Calculated properties

With HSEsol, we obtain for Al2Ta5W (space group #115) a density of states within about 0.2 eV of the Fermi energy of 1.097 states/eV per atom.
Calculations on Al4CoIrRh (space group #38) with BEEF-vdW yield a density of states within about 0.2 eV of the Fermi energy of 0.441 states/eV per atom.
With HSE06, we obtain for IrNi5 (space group #189) (+1.5% (0001) biaxial strain, out-of-plane dimension fixed) a density of states within about 0.2 eV of the Fermi energy of 0.340 states/eV per atom, a spin polarization around the Fermi energy of -38.19 % and a largest local spin magnetic moment μ_spin of 1.008 μB.
Calculations on AlBa2PbS6 (space group #123) with r2SCAN yield a density of states within about 0.2 eV of the Fermi energy of 0.645 states/eV per atom.
With LDA, we obtain for CGe2Os2Y2 (space group #12) a density of states within about 0.2 eV of the Fermi energy of 0.356 states/eV per atom.
With PBEsol+SOC, we obtain for AlMn (space group #123) a density of states within about 0.2 eV of the Fermi energy of 0.544 states/eV per atom, a largest local spin magnetic moment μ_spin of 2.258 μB and a maximum absolute site-resolved orbital moment m_orb of 0.030 μB. In the lab, AlMn (τ, P4/mmm) shows an ordered moment of 1.94 μB (for Mn).
Calculations on MoNb2Ti (space group #123) (in the Nb2WMo lattice) with PBEsol yield a density of states within about 0.2 eV of the Fermi energy of 1.343 states/eV per atom and a mean magnitude of the group velocity on the Fermi surface of 4.022 10⁵ m/s.
With r2SCAN, we obtain for CaCoGe2Ni (space group #119) (-1% biaxial strain parallel to (001)) a density of states within about 0.2 eV of the Fermi energy of 0.438 states/eV per atom, a spin polarization around the Fermi energy of 19.25 %, a largest local spin magnetic moment μ_spin of 1.026 μB, a m_L (most magnetic element) of 0.044 μB, a strain energy E_s of 1.644 meV atom⁻¹ and a half-trace of the in-plane stress tensor (compression negative) of -1.673 GPa.